Computed values

HSE predicts that intermetallic SrYAl4 (space group F-43m) (under biaxial strain of +0.5% in the (110) plane) (remark: without LO-TO splitting) has a highest-frequency Γ mode without LO–TO splitting of 339 cm⁻¹.